Calculated properties

When Ru at the Σ9 (114)[1-10] symmetric tilt boundary in face-centred cubic Rh (substituting for Rh, 3.26 solute atoms per nm²) is calculated with r2SCAN, the minimum Ru-Rh internuclear distance is 2.53 Å, the shortest Ru-Ru contact is 2.69 Å, the net atomic charge of the Ru solute from Bader analysis is 0.22 e and the normal expansion relative to the clean grain boundary is -0.02 Å.